Computed values

When Ge on Ga's site next to a vacancy of Ga in wurtzite GaN (P63mc) (charge 0, spin 1, about C1 symmetry, nucleus: Ga with 4 N at 1.92 to 1.97 Å, 4.76 Å from the atom with the most spin) is calculated with HSE06 (remark: the isotropic part lacks core polarization), the Fermi contact term for ⁶⁹Ga is -51.8 MHz and the Ga-69 dipolar hyperfine constant A_dip (A∥ = A_iso + 2A_dip) is 0.52 MHz.
When W on Ga's site in β-Ga2O3 (C2/m) (charge +2, spin 1/2, on the Ga site with 6 O at a mean 2.00 Å, about Cs symmetry, nucleus: Ga with 4 O at 1.82 to 1.89 Å, 3.38 Å from the atom with the most spin, mean of 2 alike) is calculated with DD-PBE0 on HSE06 geometries (remark: the isotropic part lacks core polarization), the Fermi contact term for ⁶⁹Ga is 75.8 MHz and the Ga-69 dipolar hyperfine constant A_dip (A∥ = A_iso + 2A_dip) is 3.51 MHz.